At the GLLB-SC level, zinc selenide [P4_2/mnm] shows a conduction-band effective mass of 0.13 m₀. Experimentally, ZnSe (zincblende, F-43m) has an electron mass of 0.14 m_e (300 K). At the DFT-PBEsol level, bismuth tungstate [C2/m] (-4.5% uniaxial strain along [010], other dimensions held) shows a conduction-band effective mass of 1.40 m₀. According to HSE12, B3Sb2As [P3m1] has a conduction-band effective mass of 0.29 m₀. According to HSE12s, Y2ZnSnN4 [Pm] has a conduction-band effective mass of 0.17 m₀. According to r²SCAN+rVV10, Ca2CdZnO2S2 [P3m1] has a conduction-band effective mass of 0.33 m₀. At the DFT-HSE06 level, Bi4Sr4K2RbCs [I4mm] shows a conduction-band effective mass of 0.17 m₀. At the DFT-r2SCAN level, B5AlN4As2 [R3] (remark: doubtful: two programs disagree under PBEsol) shows a conduction-band effective mass of 0.77 m₀. According to mBJ, TlHF2 [P63/mmc] has a conduction-band effective mass of 0.81 m₀. At the r²SCAN+D3(BJ) level, GaIn7Se4S4 [P3m1] shows a conduction-band effective mass of 0.19 m₀. According to DFT-PBEsol, CuYBaTe2Se [Cmc2_1] has a conduction-band effective mass of 0.61 m₀. At the DFT-HSE06 level, BeCd3Se4 [R3m] shows a conduction-band effective mass of 0.14 m₀. According to MS-B86bl, Ir4Sb4TeS3 [R3] (remark: doubtful) has a conduction-band effective mass of 0.73 m₀.